When gaseous Si(tBu)Cl2 (name: (tert-butyl)dichlorosilicon) is calculated with binary-encounter-Bethe (BEB) theory on Hartree-Fock orbitals with an ωB97M-V threshold (remark: not checked against measurements), the maximum total electron-impact ionization cross section is 19.3 Å² and the electron impact energy at maximum σ_ion is 72 eV.
We ran binary-encounter-Bethe (BEB) theory on Hartree-Fock orbitals with an ωB97M-V threshold on gaseous Sb(NH2) (name: amidoantimony) (remark: not checked against measurements; a ground state's spin is unsure) and found that its maximum total electron-impact ionization cross section is 7.55 Å² and its electron impact energy at maximum σ_ion is 58 eV.
We ran binary-encounter-Bethe (BEB) theory on Hartree-Fock orbitals with an ωB97M-V threshold on gaseous LaBr2 (name: lanthanum dibromide) (remark: not checked against measurements; Hartree-Fock's electronic state may differ from DFT's) and found that its maximum total electron-impact ionization cross section is 14.5 Å² and its electron impact energy at maximum σ_ion is 56 eV.
When gaseous Bi(NH2)3 (name: triamidobismuth) is calculated with binary-encounter-Bethe (BEB) theory on Hartree-Fock orbitals with an ωB97M-V threshold (remark: not checked against measurements), the maximum total electron-impact ionization cross section is 12.2 Å² and the electron impact energy at maximum σ_ion is 72 eV.
We ran binary-encounter-Bethe (BEB) theory on Hartree-Fock orbitals with an ωB97M-V threshold on gaseous Ir(NMe2)2 (name: bis(dimethylamido)iridium) (remark: not checked against measurements; its ionization threshold is unsure; Hartree-Fock's electronic state may differ from DFT's) and found that its maximum total electron-impact ionization cross section is 21.6 Å² and its electron impact energy at maximum σ_ion is 76 eV.
When gaseous Ti(SiH3)(OMe)3 (name: trimethoxo(silyl)titanium) is calculated with binary-encounter-Bethe (BEB) theory on Hartree-Fock orbitals with an ωB97M-V threshold (remark: not checked against measurements; Hartree-Fock's electronic state may differ from DFT's), the maximum total electron-impact ionization cross section is 20.1 Å² and the electron impact energy at maximum σ_ion is 80 eV.
When gaseous SnCl3(OEt) (name: trichloro(ethoxo)tin) is calculated with binary-encounter-Bethe (BEB) theory on Hartree-Fock orbitals with an ωB97M-V threshold (remark: not checked against measurements), the maximum total electron-impact ionization cross section is 18.6 Å² and the electron impact energy at maximum σ_ion is 75 eV.
When gaseous GaMe2(OtBu) (name: (tert-butoxo)dimethylgallium) is calculated with binary-encounter-Bethe (BEB) theory on Hartree-Fock orbitals with an ωB97M-V threshold (remark: not checked against measurements), the maximum total electron-impact ionization cross section is 20.6 Å² and the electron impact energy at maximum σ_ion is 78 eV.
When gaseous AlH3(NMe3) (name: trihydrido(trimethylamine)aluminium) is calculated with binary-encounter-Bethe (BEB) theory on Hartree-Fock orbitals with an ωB97M-V threshold (remark: not checked against measurements), the maximum total electron-impact ionization cross section is 14.5 Å² and the electron impact energy at maximum σ_ion is 69 eV.
We ran binary-encounter-Bethe (BEB) theory on Hartree-Fock orbitals with an ωB97M-V threshold on gaseous HfF(NH3) (name: amminefluorohafnium) (remark: not checked against measurements; its ionization threshold is unsure; Hartree-Fock's electronic state may differ from DFT's) and found that its maximum total electron-impact ionization cross section is 10.1 Å² and its electron impact energy at maximum σ_ion is 61 eV.
When gaseous SnEtCl3 (name: trichloro(ethyl)tin) is calculated with binary-encounter-Bethe (BEB) theory on Hartree-Fock orbitals with an ωB97M-V threshold (remark: not checked against measurements), the maximum total electron-impact ionization cross section is 17.4 Å² and the electron impact energy at maximum σ_ion is 71 eV.
We ran binary-encounter-Bethe (BEB) theory on Hartree-Fock orbitals with an ωB97M-V threshold on gaseous Ru(CO)(NH3) (name: ammine(carbonyl)ruthenium) (remark: not checked against measurements; Hartree-Fock's electronic state may differ from DFT's) and found that its maximum total electron-impact ionization cross section is 12.9 Å² and its electron impact energy at maximum σ_ion is 76 eV.